DFT results

HSE06 hybrid DFT run on Al3GaP4 [#215], Sb on the P site, ordered alloy, chemical potentials referenced to the elemental phases (remark: not checked against measurements) finished: energy of defect formation with the Fermi level at the gap centre = 1.34 eV, most stable charge state with the Fermi level at midgap = 0.00 e, E_f(q = 0, E_F = E_VBM) = 1.34 eV
r²SCAN with HSE06 band edges run on Aurivillius-phase Ta2Bi2SrO9 [#36], Li on the Bi site, μ_i = μ_i(pure element) for every species (remark: not checked against measurements) finished: energy of defect formation with the Fermi level at the gap centre = 0.27 eV, most stable charge state with the Fermi level at midgap = -2 e
r²SCAN with HSE06 band edges run on rhombohedral TiBaO3, Ag on the Ti site, μ_i = μ_i(pure element) for every species (remark: not checked against measurements) finished: energy of defect formation with the Fermi level at the gap centre = 10.33 eV, most stable charge state with the Fermi level at midgap = -2 e
HSE06 hybrid DFT run on tetragonal MgF2, Pt in an interstitial position, μ_i = μ_i(pure element) for every species (remark: a lower state may be missing; a hybrid suits this metal reservoir poorly; not checked against measurements) finished: energy of defect formation with the Fermi level at the gap centre = 6.75 eV, most stable charge state with the Fermi level at midgap = 1 e, E_f(q = +4, E_F = E_VBM) = -5.20 eV, E_f(q = +3, E_F = E_VBM) = -4.01 eV, E_f(q = +2, E_F = E_VBM) = -2.07 eV, E_f(q = +1, E_F = E_VBM) = 2.02 eV
HSE06 hybrid DFT run on Al3InAs4 [#215], Si on the In site, ordered alloy, chemical potentials referenced to the elemental phases (remark: not checked against measurements) finished: energy of defect formation with the Fermi level at the gap centre = 0.78 eV, most stable charge state with the Fermi level at midgap = 1 e, E_f(q = +1, E_F = E_VBM) = -0.30 eV, E_f(q = -1, E_F = E_VBM) = 3.79 eV
HSE06 hybrid DFT run on zinc-blende CdS, Be on the Cd site, μ_i = μ_i(pure element) for every species (remark: not checked against measurements) finished: energy of defect formation with the Fermi level at the gap centre = -0.24 eV, most stable charge state with the Fermi level at midgap = 0.00 e, E_f(q = +2, E_F = E_VBM) = -0.34 eV, E_f(q = 0, E_F = E_VBM) = -0.24 eV
r²SCAN+rVV10 with HSE06 band edges run on MgZnSe2 [P-4m2], Pb on Zn's site, an ordered alloy, with the pure elements as reservoirs (remark: not checked against measurements) finished: energy of defect formation with the Fermi level at the gap centre = 1.41 eV, most stable charge state with the Fermi level at midgap = 0.00 e
r²SCAN+rVV10 with HSE06 band edges run on alpha-As2Se3, Ba on the As site, occupying the 4e lattice site, which has 3 selenium nearest neighbours at 2.42 Å on average, with atoms exchanged with the pure elemental phases (remark: not checked against measurements) finished: energy of defect formation with the Fermi level at the gap centre = -3.34 eV, most stable charge state with the Fermi level at midgap = -1 e
r²SCAN with HSE06 band edges run on Zn4SeS3 [#215], C on the S site, ordered alloy, under the most favorable growth conditions for the defect, Δμ_C = 0 eV and Δμ_S = -1.97 eV relative to the elemental phases (remark: not checked against measurements) finished: energy of defect formation with the Fermi level at the gap centre = 3.68 eV
rev-vdW-DF2 with HSE06 band edges run on Ge4Se3S [#2], H on the S site, ordered alloy, chemical potentials referenced to the elemental phases (remark: not checked against measurements) finished: energy of defect formation with the Fermi level at the gap centre = 2.34 eV, most stable charge state with the Fermi level at midgap = 1 e
rev-vdW-DF2 with HSE06 band edges run on tetragonal HfO2, Ir on the Hf site, μ_i = μ_i(pure element) for every species (remark: not checked against measurements) finished: energy of defect formation with the Fermi level at the gap centre = 10.38 eV, most stable charge state with the Fermi level at midgap = -1 e
rev-vdW-DF2 with HSE06 band edges run on luzonite-type AlGa3As4, Co in an interstitial position, ordered alloy, chemical potentials referenced to the elemental phases (remark: a lower state may be missing; not checked against measurements) finished: energy of defect formation with the Fermi level at the gap centre = 2.23 eV, most stable charge state with the Fermi level at midgap = 1 e
r²SCAN with HSE06 band edges run on Al7BN8 [#8], Cd on the Al site, ordered alloy, 4b site with 4 N nearest neighbors at an average distance of 1.90 Å, chemical potentials set to those of the pure elements (remark: not checked against measurements) finished: energy of defect formation with the Fermi level at the gap centre = 4.81 eV, most stable charge state with the Fermi level at midgap = -1 e
HSE06 hybrid DFT run on Zn3MgSe4 [#215], Ga on the Zn site, ordered alloy, chemical potentials referenced to the elemental phases (remark: not checked against measurements) finished: energy of defect formation with the Fermi level at the gap centre = 0.30 eV, most stable charge state with the Fermi level at midgap = 1 e, E_f(q = +1, E_F = E_VBM) = -1.01 eV
r²SCAN with HSE06 band edges run on YAG (Al5Y3O12) [#230], Re on the Al site, site 16a, first shell 6 × O at 1.92 Å on average, μ_i = μ_i(elemental) (remark: not checked against measurements) finished: energy of defect formation with the Fermi level at the gap centre = 5.40 eV, most stable charge state with the Fermi level at midgap = 1 e
r²SCAN+rVV10 with HSE06 band edges run on orthorhombic Sb2Se3 [Pnma], Ca on Sb's site, on the 4c site with 6 Se neighbours at a mean 2.95 Å, with the pure elements as reservoirs (remark: not checked against measurements) finished: energy of defect formation with the Fermi level at the gap centre = -3.71 eV, most stable charge state with the Fermi level at midgap = -1 e
rev-vdW-DF2 with HSE06 band edges run on Al8SbAs7 [#216], N on the As site, ordered alloy, 24g site with 4-fold Al coordination, mean distance 2.47 Å, atoms exchanged with the pure elemental phases (remark: not checked against measurements) finished: energy of defect formation with the Fermi level at the gap centre = -0.09 eV, most stable charge state with the Fermi level at midgap = 0.00 e
r²SCAN with HSE06 band edges run on rutile GeO2 [#136], Ni on the Ge site, μ_i = μ_i(pure element) for every species (remark: not checked against measurements) finished: energy of defect formation with the Fermi level at the gap centre = 3.23 eV, most stable charge state with the Fermi level at midgap = 0.00 e
HSE06 hybrid DFT run on Ge4SeS3 [#2], Cd on the Ge site, ordered alloy, 2i site 3-fold coordinated by S, average bond length 2.44 Å, elemental reservoirs (remark: not checked against measurements) finished: energy of defect formation with the Fermi level at the gap centre = -0.38 eV, most stable charge state with the Fermi level at midgap = 0.00 e, E_f(q = 0, E_F = E_VBM) = -0.38 eV, E_f(q = -2, E_F = E_VBM) = 2.20 eV
r²SCAN with HSE06 band edges run on hexagonal La2O3, Al on the La site, μ_i = μ_i(pure element) for every species (remark: not checked against measurements) finished: energy of defect formation with the Fermi level at the gap centre = 1.94 eV, most stable charge state with the Fermi level at midgap = 0.00 e
r²SCAN with HSE06 band edges run on Al3YN4 [#8], O in an interstitial position, ordered alloy, chemical potentials referenced to the elemental phases (remark: a lower state may be missing; not checked against measurements) finished: energy of defect formation with the Fermi level at the gap centre = -1.21 eV, most stable charge state with the Fermi level at midgap = 0.00 e
HSE06 hybrid DFT run on Al3InP4 [#215], Hf on the In site, ordered alloy, chemical potentials referenced to the elemental phases (remark: a hybrid suits this metal reservoir poorly; not checked against measurements) finished: energy of defect formation with the Fermi level at the gap centre = -0.13 eV, most stable charge state with the Fermi level at midgap = 1 e, E_f(q = +1, E_F = E_VBM) = -1.33 eV, E_f(q = 0, E_F = E_VBM) = 0.66 eV
rev-vdW-DF2 with HSE06 band edges run on Zn7MgSe8 [#216], In on the Mg site, ordered alloy, chemical potentials referenced to the elemental phases (remark: not checked against measurements) finished: energy of defect formation with the Fermi level at the gap centre = 1.57 eV, most stable charge state with the Fermi level at midgap = 1 e
HSE06 hybrid DFT run on InAlP2 [P-4m2], Ga on Al's site, with the pure elements as reservoirs (remark: not checked against measurements) finished: energy of defect formation with the Fermi level at the gap centre = 0.48 eV, most stable charge state with the Fermi level at midgap = 0.00 e, E_f(q = 0, E_F = E_VBM) = 0.48 eV
HSE06 hybrid DFT run on Te-I, substitutional Bi dopant, μ_i = μ_i(pure element) for every species (remark: an unsure finite-size correction; not checked against measurements) finished: energy of defect formation with the Fermi level at the gap centre = 0.01 eV, most stable charge state with the Fermi level at midgap = -1 e, E_f(q = -1, E_F = E_VBM) = 0.31 eV
r²SCAN+rVV10 with HSE06 band edges run on Al4Sb3As [#215], F in an interstitial position, ordered alloy, chemical potentials referenced to the elemental phases (remark: a lower state may be missing; not checked against measurements) finished: energy of defect formation with the Fermi level at the gap centre = -3.40 eV, most stable charge state with the Fermi level at midgap = -1 e
HSE06 hybrid DFT run on 2H-MoSe2, Fe on the Mo site, μ_i = μ_i(pure element) for every species (remark: a hybrid suits this metal reservoir poorly; not checked against measurements) finished: energy of defect formation with the Fermi level at the gap centre = 3.06 eV, most stable charge state with the Fermi level at midgap = 0.00 e, E_f(q = 0, E_F = E_VBM) = 3.06 eV, E_f(q = -1, E_F = E_VBM) = 3.84 eV, E_f(q = -2, E_F = E_VBM) = 4.79 eV, E_f(q = -4, E_F = E_VBM) = 7.28 eV